DFT results

crystal; case; method; remark; Ea for desorption of the gaseous product (Arrhenius, 250 °C) [eV]; log10 of the desorption rate constant of the gaseous product in s⁻¹ at 250 °C
(101)-oriented α-cristobalite SiO2 with single ≡Si–OH groups at a surface concentration of 4.9 nm⁻²; "reaction O-H* + Ru(EtCp)2 → O-Ru(EtCp)* + EtCpH (Ru(EtCp)2 = bis(ethylcyclopentadienyl)ruthenium) at a full inhibitor layer of (dimethylamino)trimethylsilane (bound by SiMe3(NMe2) + H* → SiC3H9* + C2H7N; 2.5 per nm²), less one molecule per cell,, 1.63 nm² cell, gas at 10 Pa"; transition-state theory on rev-vdW-DF2//r2SCAN+rVV10; "not checked against measurements; the separated products may be too high; with estimated vibrations"; 1.05; 7.6